compound & space group & case & theory & remark & result \\
\hline
C interstitial near the SiO$_{2}$/4H-SiC(1$\bar{1}$00) interface & - & 1.1 Å into the amorphous SiO2 from interface 1, bonded to 1 C + 1 O at charge +2, bonded to 1 O at charge -2, Fermi level at the VBM of 4H-SiC, against graphite & HISS & one site in one model; includes a wider rearrangement of the stack; not checked against measurements & formation energy (q = +2) -0.55 eV \\
the aqueous conversion of [Hf(C6H6NO6)(OH)(H2O)3] (dodecahedral, singlet, ligand bound by 1 amine N and 3 carboxyl O) to [Hf(C6H6NO6)(OH)(H2O)2] (capped octahedral, singlet, ligand bound by 1 amine N and 3 carboxyl O) & - & balanced by liquid water; ligand, in any protonation state: nitrilotriacetate & PBE0-D3(BJ)/SMD//B3LYP-D4 with no outer waters & not checked against measurements & standard Gibbs energy difference (products − reactants) at 25 °C -10.8 kJ/mol \\
H_i in a-In-Sn-Zn-O (In:Sn:Zn = 4:1:1) & - & site-averaged value & HISS & a learned potential made the glass; not checked against measurements; in r2SCAN it would probably ionise first at some sites; a larger cell would probably lower r2SCAN's barrier at some sites & E$_{a}$,min of a single metal-to-metal H hop, q = -1 0.84 eV \\
isolated h-BN monolayer & - & recoil ejection of N from the surface, one trajectory, outermost N atom with 3 N-B bonds to the surface given 20.71 eV at 25° from the outward surface normal, random unshadowed azimuth, cell area 4.06 nm², T = 0 K & r²SCAN molecular dynamics & - & perpendicular kinetic energy E$_{⊥}$ of N at 3.8 fs 15.70 eV; perpendicular kinetic energy E$_{⊥}$ of N at 7.41 fs 12.49 eV; perpendicular kinetic energy E$_{⊥}$ of N at 10.92 fs 9.01 eV; perpendicular kinetic energy E$_{⊥}$ of N at 16.1 fs 5.99 eV; perpendicular kinetic energy E$_{⊥}$ of N at 22.26 fs 4.09 eV; perpendicular kinetic energy E$_{⊥}$ of N at 29.6 fs 2.69 eV \\
amorphous In-Ga oxide (In:Ga = 1:2) & - & Ga atom (bonded to 4 O; 2.00 Å from the defect) at an O vacancy holding one H (charge -1; as H on metal; the missing O was bonded to 3 Ga; nearest metals Ga at 2.0 Å, Ga at 2.0 Å, Ga at 2.6 Å, In at 3.2 Å and Ga at 3.3 Å) & HSE06 on r²SCAN geometries & such values missed their lab check; a learned potential made the glass; metals trap two of the electrons, and in HSE06 such forms are almost never as stable as charge +1 & nuclear quadrupole coupling constant C_Q of ⁷¹Ga 33.6 MHz \\
Sn solute atom in the Σ7 (321)/[$\bar{1}$11] symmetric tilt GB in face-centred cubic Ir & - & solute coverage of one atom per 0.83 nm² & RPBE & only its sign in r2SCAN was checked against measurements & solute-induced change in the work of separation per solute atom in the Rice-Wang model, solute staying where cleavage leaves it (negative = embrittling) -1.56 eV \\
hydroxylated α-Al$_{2}$O$_{3}$(0001) surface with 15.3 bridging OH groups per nm² & - & gain peak (mostly the antisymmetric C-H stretch of CH3 bonded to C) in the infrared difference spectrum (after less before, reacting groups only, field normal to the surface, 20 cm-1 line width) of the step Ru(dmbd)(CO)3 → Ru(dmbd)(CO)2* + CO (dmbd = 2,3-dimethylbutadiene), 1.4 nm² supercell & r²SCAN+rVV10 & not checked against measurements; the product may have lower forms & IR band strength gained per cell, quoted for a single line with the same peak height 6.6 km/mol \\
complex-formation step [Pd(CH$_{3}$N$_{5}$)(OH)(H$_{2}$O)$_{2}$]⁺ + CH$_{2}$N$_{5}$⁻ → [Pd(CH$_{2}$N$_{5}$)(CH$_{3}$N$_{5}$)(OH)(H$_{2}$O)] + H$_{2}$O in aqueous medium & - & ligand, in any protonation state: 5-aminotetrazolate & ωB97M-V/SMD//B3LYP-D4 with no outer waters & this method missed its lab check; the method's mean absolute error on like measurements is 9.3 log units & log K for binding at 25 °C 11.6; standard Gibbs free energy of reaction at 25 °C -66.0 kJ/mol \\
Ta4N3 & I4/mmm & Cr migration by the interstitial mechanism, vacancy-ordered rock-salt structure & RPBE on r²SCAN geometries & not checked against measurements; a lower path may be missing & migration barrier in all three dimensions 2.24 eV; solution energy at the highest saddle point, relative to bulk Cr 8.00 eV \\
*AlHCl$_{2}$ → *AlHCl + *Cl on Ni$_{2}$Al$_{3}$(10$\bar{1}$1) (Al-terminated) & - & - & rev-vdW-DF2 & this method missed its lab check & activation energy from the adsorbed reactant 0.43 eV; E$_{a}$,app (from the gas-phase reactant) -1.96 eV \\
amorphous In-Ga oxide (In:Ga = 3:1) & - & In atom (bonded to 6 O at 2.12 to 2.28 Å), defect-free, quenched sample 5 & HSE06 on r²SCAN geometries & such values missed their lab check, which had only other elements; a learned potential made the glass & ¹¹⁵In NQCC (C_Q) 118 MHz \\
amorphous Ga-Zn-O with Ga:Zn = 1:5 & - & O atom (neighbours Zn at 1.90 Å (which has 3 O), Zn at 1.92 Å (3 O), Zn at 1.97 Å (4 O), Zn at 2.08 Å (4 O); 2.61 Å from the defect) at an O vacancy (charge +2; the missing O was bonded to 1 Ga and 3 Zn; nearest metals Zn at 2.3 Å, Zn at 2.4 Å, Ga at 2.7 Å, Zn at 2.7 Å and Zn at 3.2 Å), 1 eV broadening applied, energy calibrant: measured ZnO peak & r²SCAN with a full core hole & not checked against measurements; a learned potential made the glass & O K-edge absorption intensity at the top of peak 1 of 2 (as a cross section) 1.47 Mb; O K-edge XAS intensity at the top of peak 2 of 2 (as a cross section) 0.42 Mb \\